PBEsol gives AgAlSiS$_{4}$ in I$\bar{4}$ a lowest q = 0 optical phonon frequency ν$_{opt}$ (minus sign if imaginary) of 67.53 cm^-1, an average high-frequency dielectric constant of 6.098, a lattice thermal conductivity (κ$_{xx}$ + κ$_{yy}$ + κ$_{zz}$)/3 at room temperature of 3.175 W/(m K), a lattice thermal conductivity perpendicular to the c axis at room temperature of 3.202 W/(m K), a κ$_{ph}$ ∥ c at room temperature of 3.120 W/(m K) and a κ$_{l}$,avg (300 K, no isotope scattering) of 3.190 W/(m K).
PBEsol gives Ta3NbAs4O4 in P1 a lowest q = 0 optical phonon frequency ν$_{opt}$ (minus sign if imaginary) of 88.66 cm^-1.
r²SCAN gives Cu3Au-type VIr$_{3}$ a lowest q = 0 optical phonon frequency ν$_{opt}$ (minus sign if imaginary) of 120.0 cm^-1.
PBEsol predicts that Ag$_{2}$ZnSiS$_{2}$Se$_{2}$ in Fmm2 (using the Ag$_{2}$CdSiS$_{2}$Se$_{2}$ cell parameters) has a lowest q = 0 optical phonon frequency ν$_{opt}$ (minus sign if imaginary) of 44.74 cm^-1.
r²SCAN predicts that ordered Si$_{0.5}$Sn$_{0.5}$ in P6$_{3}$mc has a lowest q = 0 optical phonon frequency ν$_{opt}$ (minus sign if imaginary) of 37.43 cm^-1.
PBEsol predicts that Ba4Ge3O10 in I4/mmm (-1.5% uniaxial strain along [110]) has a lowest q = 0 optical phonon frequency ν$_{opt}$ (minus sign if imaginary) of 64.27 cm^-1.
LDA gives AlVO$_{4}$ in F$\bar{4}$3m a lowest q = 0 optical phonon frequency ν$_{opt}$ (minus sign if imaginary) of -46.61 cm^-1.
HSE06 gives Ta$_{3}$HfW$_{2}$ in P4/mmm a lowest q = 0 optical phonon frequency ν$_{opt}$ (minus sign if imaginary) of 45.21 cm^-1.
PET-OMAD-S (machine-learned potential) predicts that AgInGa in Ima2 has a lowest q = 0 optical phonon frequency ν$_{opt}$ (minus sign if imaginary) of 34.63 cm^-1.
HSE06 predicts that Au2In3Sn in P-4m2 has a lowest q = 0 optical phonon frequency ν$_{opt}$ (minus sign if imaginary) of 52.20 cm^-1.
r2SCAN+rVV10 predicts that CrSeTe in P3m1 has a lowest q = 0 optical phonon frequency ν$_{opt}$ (minus sign if imaginary) of 112.7 cm^-1.
SevenNet-l3i5 (machine-learned potential) gives A15 Ti$_{3}$Ir ((001) in-plane biaxial strain of +2.4%) a lowest q = 0 optical phonon frequency ν$_{opt}$ (minus sign if imaginary) of 81.70 cm^-1.